| formula | case | method | remark | result |
|---|---|---|---|---|
| amorphous Ga-Zn oxide (Ga:Zn = 1:1) | Ga atom (bonded to 4 O; 3.85 Å from the defect) (the lower in coupling of 2 such) at an O vacancy (charge +2; the missing O was bonded to 1 Ga and 3 Zn; nearest metals Ga at 2.1 Å, Zn at 2.7 Å, Zn at 2.8 Å, Zn at 2.9 Å and Ga at 3.2 Å) | r²SCAN | such values missed their lab check; a learned potential made the glass; includes a lasting rearrangement of the glass | nuclear quadrupole coupling constant C_Q of ⁷¹Ga -16.6 MHz; quadrupolar asymmetry 0.78 |
| amorphous In-Ga oxide (In:Ga = 1:2) | Ga atom (bonded to 4 O; 2.91 Å from the defect) at an O vacancy holding two H (charge +2; as one H on metal and a hydroxyl; the missing O was bonded to 2 In and 1 Ga; nearest metals Ga at 1.9 Å, In at 2.3 Å, In at 2.4 Å, In at 3.4 Å and Ga at 3.5 Å) | HSE06 on r2SCAN geometries | such values missed their lab check; a learned potential made the glass; includes a lasting rearrangement of the glass | nuclear quadrupole coupling constant C_Q of ⁷¹Ga 8.3 MHz |
| a-InGaO (In:Ga = 1:5) | Ga atom (bonded to 4 O; 2.54 Å from the defect) at an O vacancy holding one H (charge -1; as H on metal; the missing O was bonded to 1 In and 2 Ga; nearest metals Ga at 1.4 Å, Ga at 1.6 Å, In at 2.4 Å, Ga at 2.8 Å and Ga at 3.4 Å) | r²SCAN | such values missed their lab check; a learned potential made the glass; metals trap two of the electrons, and in HSE06 such forms are almost never as stable as charge +1 | nuclear quadrupole coupling constant C_Q of ⁷¹Ga 21.7 MHz; quadrupolar asymmetry 0.85 |
| a-GaZnO (Ga:Zn = 5:1) | Ga atom (bonded to 4 O at 1.83 to 1.90 Å) (the 3rd highest in coupling of 3 such), defect-free, melt-quenched sample 7 | LAK on r2SCAN geometries | such values missed their lab check; a learned potential made the glass | nuclear quadrupole coupling constant C_Q of ⁷¹Ga -17.8 MHz |
| a-GaZnO (Ga:Zn = 2:1) | Ga atom (bonded to 4 O; 3.30 Å from the defect) at an O vacancy (charge +2; the missing O was bonded to 3 Ga; nearest metals Ga at 2.7 Å, Ga at 2.7 Å, Ga at 3.3 Å, Zn at 3.3 Å and Ga at 3.3 Å) | LAK on r2SCAN geometries | such values missed their lab check; a learned potential made the glass | nuclear quadrupole coupling constant C_Q of ⁷¹Ga -19.7 MHz |
| amorphous Ga2O3 | Ga atom (bonded to 4 O; 3.62 Å from the defect) at an O vacancy holding one H (charge +1; as H on metal; the missing O was bonded to 3 Ga; nearest metals Ga at 1.9 Å, Ga at 2.0 Å, Ga at 2.4 Å, Ga at 2.8 Å and Ga at 3.6 Å) | LAK on r2SCAN geometries | such values missed their lab check; a learned potential made the glass | nuclear quadrupole coupling constant C_Q of ⁷¹Ga 31.3 MHz |